Simulation summary

r2SCAN+rVV10 run on zirconium arsenide (ZrAs2) [Pnma] finished: theoretical band gap = 0.00 eV
hybrid DFT (HSE06) run on Na3NXe [Pm-3m] finished: theoretical band gap = 0.68 eV